We ran DD-RSH-CAM on interstitial Ta in cubic BAs (F-43m) and found that its closest tantalum–boron distance, charge state +2 is 2.10 Å and its closest tantalum–boron distance, charge state -1 is 2.13 Å.